{"compound": "Pb6SnSe7", "space_group": "R-3m", "method": "DFT (LDA)", "remark": "doubtful: it includes the strain energy of another functional's geometry", "formation energy per atom [eV/atom]": -0.52}
{"compound": "Hf4PtS6Se4", "space_group": "P3m1", "method": "BEEF-vdW", "formation energy per atom [eV/atom]": -1.29}
{"compound": "GeZr2S3Se3", "space_group": "P3m1", "method": "rVV10", "formation energy per atom [eV/atom]": -1.05}
{"compound": "MgAg2SnSSe3", "space_group": "Cm", "method": "DFT (r2SCAN)", "formation energy per atom [eV/atom]": -0.60}
{"compound": "Rb2Cd2OSe2", "space_group": "C2/m", "method": "DFT-PBEsol", "formation energy per atom [eV/atom]": -1.00}
{"compound": "Lu2PdAg", "space_group": "P4/mmm", "method": "hybrid DFT (HSE06)", "formation energy per atom [eV/atom]": -0.69}
{"compound": "CaSn2Te3", "space_group": "P-3m1", "method": "TPSS", "formation energy per atom [eV/atom]": -0.77}
{"compound": "Sr5MgN2Sb2", "space_group": "I4/mmm", "method": "PET-OMat-S+D3(BJ) (machine-learned potential)", "formation energy per atom [eV/atom]": -0.97}
{"compound": "ZrVSb", "space_group": "I4/mmm", "method": "optB86b-vdW", "formation energy per atom [eV/atom]": -0.45}
{"compound": "CsTlCu2Br3Cl", "space_group": "P1", "method": "DFT (LDA)", "remark": "doubtful: it includes the strain energy of another functional's geometry", "formation energy per atom [eV/atom]": -0.93}
{"compound": "ScMnPb", "space_group": "P63/mmc", "method": "hybrid DFT (HSE06)", "remark": "doubtful", "formation energy per atom [eV/atom]": -0.24}
{"compound": "stannite Cu2ZnGeSe4", "space_group": "I-42m", "method": "TM", "remark": "doubtful: it includes the strain energy of another functional's geometry", "formation energy per atom [eV/atom]": -0.26}
{"compound": "VMoSi", "space_group": "Ima2", "method": "PET-MAD-S 1.6 (machine-learned potential)", "formation energy per atom [eV/atom]": -0.44}
{"compound": "Sr2PtPd3", "space_group": "R-3m", "method": "rev-vdW-DF2", "formation energy per atom [eV/atom]": -0.72}
{"compound": "NiPdIn4", "space_group": "P4/mmm", "method": "r2SCAN+rVV10", "formation energy per atom [eV/atom]": -0.32}
{"compound": "Ag4InBi3Sb4", "space_group": "Pm", "method": "PET-OMat-S (machine-learned potential)", "formation energy per atom [eV/atom]": 0.11}
{"compound": "CsNaLiSb", "space_group": "R3m", "method": "OFR2", "formation energy per atom [eV/atom]": -0.52}
{"compound": "Ti3MoRu4", "space_group": "P4/mmm", "method": "r2SCAN+SOC", "remark": "doubtful: it includes the strain energy of another functional's geometry", "formation energy per atom [eV/atom]": -0.57}
{"compound": "YZr2NbO8", "space_group": "I-4", "method": "DFT-PBEsol", "formation energy per atom [eV/atom]": -3.34}
{"compound": "TaTi2N3", "space_group": "P63mc", "method": "DFT-PBEsol", "formation energy per atom [eV/atom]": -1.25}
{"compound": "Zr6N", "space_group": "P-31m", "method": "SCAN", "formation energy per atom [eV/atom]": -0.60}
{"compound": "NiAu7", "space_group": "Fm-3m", "method": "PET-OMat-S (machine-learned potential)", "formation energy per atom [eV/atom]": 0.05}
{"compound": "Hf2Sn", "space_group": "P63/mmc", "method": "WC", "formation energy per atom [eV/atom]": -0.35}
{"compound": "AgGa3As2Te2", "space_group": "P-4m2", "method": "PET-OMat-S (machine-learned potential)", "formation energy per atom [eV/atom]": -0.28}